First-principles data

| compound | case | theory | remark | d_min(N_ads···F_surf), nonbonded [Å] | largest change in N-O bond length on adsorption [Å] |
|---|---|---|---|---|---|
| NO* on rutile SnO₂(110) fluorinated with 4.7 on-top and 4.7 bridging F per nm² | coverage 0.78 per nm², intact | r2SCAN+rVV10 | the gap nearly closes, so it's sensitive to the cell and method | 2.26 | -0.046 |